DFT results

At the DFT (r2SCAN) level, Al3InNPAs2 [Amm2] shows an average In nearest-neighbor distance of 2.441 Å.